compound & space group & case & functional & remark & result \\
\hline
Hf(OMe)4 adsorbed on β-Si3N4(0001) with 6.0 NH2 and 6.0 NH per nm² & - & undissociated, 0.67 molecules/nm² & rev-vdW-DF2//r2SCAN+rVV10 & not checked against measurements; counts from the monomer, though the vapour can be largely dimers & E$_{ads}$ (negative for stable adsorption) -1.01 eV \\
monoclinic HfO2 & P21/c & As on Hf's site, net spin 1 μB at charge 0 and 0 μB at charge -1 & DD-r2SCAN & one charge is never the lowest (negative U); the host also self-traps holes; such barriers missed their lab check, and real ones can be far lower & height of the crossing point above the initial-state minimum in the configuration coordinate diagram, hole capture at q = -1 0.61 eV; E$_b$ (Marcus), hole capture, q = -1 0.27 eV \\
wurtzite-structure GaN containing 8.33 at.% calcium and 8.33 at.% hafnium relative to total cations & - & (0001)-oriented film at +2% biaxial strain, single Ga$_{40}$Ca$_4$Hf$_4$N$_{48}$ special quasirandom structure & r2SCAN+rVV10 & - & calculated density 6.078 g/cm³; effective IR-active phonon frequency for E ⊥ c 497 cm^-1; effective polar phonon frequency along c 456 cm^-1 \\
N on O's site in amorphous In-Ga oxide (In:Ga = 2:1) & - & mean over sites & HSE06 & a learned potential made the glass; not checked against measurements, and a related check on crystals missed; a single hole may be bound too weakly & (1+/0) charge transition level below the CBM 0.55 eV; (0/1-) charge transition level below the CBM 0.56 eV; (1+/0) charge transition level above the VBM 1.90 eV; (0/1-) charge transition level above the VBM 1.89 eV \\